Crystal & Symmetry & Theory & Result \\
\hline
ScZr4N5 & I4/m, no. 87 & DFT (r2SCAN) & minimum Sc–N interatomic distance 2.26 Å; minimum Zr–N interatomic distance 2.27 Å \\
PdNF & P-1, no. 2 & r2SCAN+rVV10 & shortest N–N bond length 1.11 Å; minimum Pd–N interatomic distance 1.89 Å; minimum Pd–F interatomic distance 1.99 Å \\
AgScP2S6 & P-31c, no. 163 & r2SCAN+rVV10 & minimum P–S interatomic distance 2.03 Å; minimum Sc–S interatomic distance 2.60 Å; minimum Ag–S interatomic distance 2.78 Å \\
MgNi2O4 & I41/a, no. 88 & r2SCAN+U & minimum Ni–O interatomic distance 1.88 Å; minimum Mg–O interatomic distance 1.96 Å \\
Ca4ZrN4 & P-1 & DFT (r2SCAN) & minimum Zr–N interatomic distance 2.06 Å; minimum Ca–N interatomic distance 2.37 Å \\
Fe2InO4 & C2/m, no. 12 & r2SCAN+U & minimum Fe–O interatomic distance 1.96 Å; minimum In–O interatomic distance 2.21 Å \\
Cu2InGaS4 & I-4 & DFT (r2SCAN) & minimum Cu–S interatomic distance 2.30 Å; minimum Ga–S interatomic distance 2.30 Å; minimum In–S interatomic distance 2.48 Å \\
CuPdF5 & C2/c, no. 15 & r2SCAN+rVV10 & minimum Cu–F interatomic distance 1.85 Å; minimum Pd–F interatomic distance 1.95 Å \\
Mn2VSbO6 & P21/c, no. 14 & r2SCAN+U & minimum Sb–O interatomic distance 1.98 Å; minimum V–O interatomic distance 1.98 Å; minimum Mn–O interatomic distance 2.13 Å \\
Ba2P2S6 (barium hexathiohypodiphosphate) & P21/c, no. 14 & r2SCAN+rVV10 & minimum P–S interatomic distance 2.02 Å; minimum Ba–S interatomic distance 3.22 Å \\
Cu2MgSnSe4 & I-4 & DFT (r2SCAN) & minimum Cu–Se interatomic distance 2.42 Å; minimum Mg–Se interatomic distance 2.57 Å; minimum Sn–Se interatomic distance 2.58 Å \\
Ir2O5 & C2/c, no. 15 & DFT (r2SCAN) & minimum Ir–O interatomic distance 1.87 Å \\